First-principles data

At the r²SCAN+rVV10 level, a surface Si atom (bonded to H and 2 Si; 0.1 Å above the adsorbate-free surface's top heavy atom) beside intact adsorbed NH2 on H/Si(100)-(2×1) (1 ML, one H per dimer atom) (coverage 0.85 per nm²) (remark: at best metastable, as a reacted form is lower; a bond of the surface opens) shows a bond length Si-H of 1.50 Å and a bond length Si-Si of 2.32 Å.